Calculated properties

crystal & space group & method & result \\
\hline
Sr$_2$Mg$_6$IrPt & Fm$\bar{3}$m & r2SCAN & reflectance (λ = 450 nm) 53 %; reflectance (λ = 550 nm) 48 %; reflectance (λ = 633 nm) 45 %; reflectance (λ = 650 nm) 44 % \\
Ti$_2$Ru$_3$As$_2$ & R3m & r2SCAN & G 87.3 GPa; modulus of elasticity 230 GPa; Poisson's ratio σ 0.32; volumetric mass density 8.66 g/cm3; bulk modulus of elasticity 208 GPa; elastic anisotropy index Aᵁ 0.06 \\
CeCr4Se8 & R-3m & r2SCAN & magnetic polarization J 0.46 T; Fermi-level spin polarization 100 % \\
TmHI$_2$ & R3m & r2SCAN+rVV10 shifted to the HSE06 gap & refractive index in the long-wavelength limit 2.33; high-frequency relative permittivity 5.43; 589 nm refractive index 2.44; birefringence in the long-wavelength limit 0.027; birefringence (λ = 589 nm) 0.042; Abbe number 17 \\